Compound	Symmetry	System	Method	Remark	Result
gaseous Ga(CF3)	-	name: (trifluoromethyl)gallium	ωB97M-V//ωB97X-D3(BJ)	not checked against measurements	adiabatic ionization energy 8.52 eV; vertical electron affinity 0.48 eV; adiabatic electron affinity 0.58 eV; anion vertical detachment energy 0.63 eV
H at the coincidence-site interface joining Rh(111) to TiN(001)	-	A = 1.00 nm² per solute, coincidence lattice of 16:11 surface meshes, azimuthal rotation 4.3°, TiN strained by 2.4% and -0.8%	RPBE	the same calculation in r2SCAN missed its lab check; an idealized interface, with no sites tried inside the TiN	Rice-Wang change in the work of separation per solute atom (negative if embrittling) (solute on the TiN fracture surface) 0.30 eV
amorphous HfO2 with 6.7 OH per nm²	-	reaction O-H* + Ru(chd)(CO)3 → O-Ru(CO)3(chd·H)* (Ru(chd)(CO)3 = tricarbonyl(1,3-cyclohexadiene)ruthenium), 1.19 nm² cell	r²SCAN+rVV10	this method missed its lab check on barriers; a lower path may exist; one patch of a glass that a learned potential made	activation barrier (from the adsorbed state) 2.27 eV; transition-state energy (relative to the separated reactants) 1.22 eV
fluorinated α-Al2O3(1-102), with 8.2 terminal F and 8.2 bridging F per nm²	-	recoil ejection of F from the surface, kick along the outward normal to the F atom, which has 1 F-Al bond to the surface and lies 0.01 Å below the highest atom, 1.22 nm² cell at 0 K, one trajectory after a recoil of 8.636 eV	r²SCAN molecular dynamics	-	force pulling the F back (at 6 fs) 4.94 eV/Å; force pulling the F back (at 13.19 fs) 4.01 eV/Å; force pulling the F back (at 20.64 fs) 3.17 eV/Å; force pulling the F back (at 32 fs) 1.50 eV/Å; force pulling the F back (at 46.33 fs) 0.73 eV/Å; force pulling the F back (at 63.42 fs) 0.31 eV/Å
oxygen-deficient ferroelectric o-phase Hf0.75Zr0.25O2 (Pca2_1), uncompensated, O-site vacancy fraction 3.12%	-	0 GPa, one Hf24Zr8O62 quasirandom supercell, lowest of the unconstrained ferroelectric switching paths found, 32 formula units	r²SCAN+rVV10	not checked against measurements; a path that begins at a vacancy wasn't tried	switching barrier 55.1 meV per formula unit
InGaZnO4	P2/m, monoclinic	H(i)–O(i) complex, cation-ordered structure, total magnetic moment 1 μB for q = 0 and 0 μB for q = -1	HSE06	one charge is never the lowest (negative U); such energies were too low in their lab check	vertical photoionization energy (electron release from charge -1) 2.63 eV; vertical emission energy if radiative (hole capture at charge -1) 0.39 eV
reactant-side complex (gas-phase protolysis, ZrF4 + N2H4 → Zr(NH2NH)F3 + HF)	-	spin singlet	r²SCAN-D4//ωB97X-D3(BJ)	not checked against measurements	enthalpy at 298 K relative to the separated reactants -98.9 kJ/mol
NH adsorbed on Si-terminated ZrSi2(021) (axes c < a < b)	-	-	optB88-vdW//rev-vdW-DF2	the same calculation in rev-vdW-DF2 missed its lab check	formation energy (against NH3(g) and H2(g)) -1.09 eV
polar orthorhombic (Pca21) Hf0.5Zr0.5O2 with Ga on 12.5% of the cation sites and Ta on 12.5% of the cation sites	-	σ = 0, Hf12Zr12Ga4Ta4O64 SQS (one configuration), monodomain, direction 1 = longest axis, direction 3 = +P defined from the fluorite structure	HSE06	not checked against measurements; the polar phase is strongly distorted	piezoelectric constant e31 -4.15 C/m²; piezoelectric constant e32 -3.56 C/m²; piezoelectric constant e15 -0.68 C/m²; piezoelectric constant e24 0.38 C/m²
CH3O(ads) → HCHO(ads) + H(ads) on CoSi(100) with mixed Co/Si termination	-	-	optB88-vdW//rev-vdW-DF2	not checked against measurements	reaction energy (each species adsorbed separately) 0.59 eV
OH adsorbed on an amorphous SiO2 surface carrying 4.1 F per nm²	-	non-dissociative adsorption, θ = 0.69 nm⁻²	rev-vdW-DF2//r²SCAN+rVV10	not checked against measurements; one small patch, and a learned potential made the glass; the surface is metastable, as it has a lower form	adsorption energy (negative if bound) -0.64 eV
the gas-phase ion-pair formation e⁻ + In(tBu)2 → In(tBu)⁻ + tBu⁺ + e⁻	-	-	r²SCAN-D4//ωB97X-D3(BJ)	not checked against measurements	thermochemical threshold energy at 0 K 6.95 eV
Hf0.5Zr0.5O2 (polar orthorhombic Pca2₁) doped with Ca on 9.38% of the cation sublattice and charge-balanced by vacancies on 4.69% of O sites	-	fully relaxed Zr15Hf14Ca3O61 supercell, one special quasi-random structure	HSE06	not checked against measurements; the polar phase is strongly distorted; a more distorted form of the stress-free polar phase is lower	lattice constant a 5.250 Å; lattice constant b 5.077 Å; lattice constant c 5.140 Å
single Bi adatom on suspended graphene containing a H-passivated divacancy, one H on each of its 4 edge atoms	-	-	rev-vdW-DF2 on r²SCAN+rVV10 geometries	the same calculation in r2SCAN+rVV10 missed its lab check	binding energy (at its deepest site, against the free atom, positive if bound) 0.25 eV; energy relative to the free atom (at the transition state for passing through) 3.35 eV; energy relative to an adatom on the pristine sheet (at its deepest site) -0.07 eV; energy relative to an adatom on the pristine sheet (at the transition state for passing through) 3.54 eV
the reaction CH3CHNCH3* → CH3CNCH3* + H* on MnP-type RhSi(011)	-	-	non-spin-polarized r²SCAN+rVV10//rev-vdW-DF2	the same calculation in rev-vdW-DF2 missed its lab check; these minima needn't be the lowest	forward barrier from the local minimum just before the transition state 0.334 eV; reverse barrier from the local minimum just after the transition state 0.924 eV
Ru(0001), with a full layer of H in fcc hollows	-	reaction HfCp(NMe2)3 → Hf(C5H5)(NMe2)2* + NMe2* (HfCp(NMe2)3 = (cyclopentadienyl)tris(dimethylamido)hafnium), 1.01 nm² cell	r²SCAN+rVV10	this method missed its lab check on barriers; a lower path may exist; a lower, reacted state exists; crowded by its periodic images	activation barrier (from the adsorbed state) 2.09 eV